DFT results

r2SCAN-D4//rev-vdW-DF2 predicts that solid Zr(C13H14)(OMe)(Me) (C13H14 has SMILES CC(C)(c1ccc[cH-]1)c1ccc[cH-]1) (molecular crystal, space group P21/c, 4 formula units per primitive cell) (remark: the same calculation in rev-vdW-DF2 missed its lab check on differences between like compounds) has an electronic sublimation energy (no vibrational corrections) of 96.7 kJ/mol, a Δ<sub>sub</sub>H at 298 K (approximated by static Δ<sub>sub</sub>E − 2RT) of 91.8 kJ/mol and a DFT-D4 dispersion term in the electronic sublimation energy of 60.1 kJ/mol.

rev-vdW-DF2 gives solid Hf(C6H7N2)2(NMe2)2 (C6H7N2 has SMILES CN=c1cccc[n-]1) (molecular crystal, space group Fdd2, 2 formula units per primitive cell, hypothetical packing copied from the Ti analogue) (remark: this method missed its lab check on differences between like compounds; this functional's sublimation energies depend on the pseudopotentials) an electronic sublimation energy (no vibrational corrections) of 129.4 kJ/mol, a Δ<sub>sub</sub>H at 298 K (approximated by static Δ<sub>sub</sub>E − 2RT) of 124.4 kJ/mol, a rigid-molecule static sublimation energy (in-crystal molecular geometry) of 132.5 kJ/mol and a monomer relaxation energy E(optimized) − E(crystal geometry) of -3.1 kJ/mol.